Computed values

1. cotunnite HfO2 [Pnma], Gd substituting for Hf, 1 in 8: PBEsol a-axis length 5.580 angstrom, cell parameter along the b axis 3.329 angstrom, lattice constant c 6.512 angstrom, mean dopant-site bond length (CN = 9) 2.372 angstrom, ΔV_atom/V_atom 2.977 %
2. monoclinic Rb₄K₂Fe₂O₅ [Cm, no. 8], Ba atom occupying a K lattice site, sublattice concentration 1/4: HSE06 (remark: doubtful: it includes the strain energy of another functional's geometry) substitutional energy -0.04 eV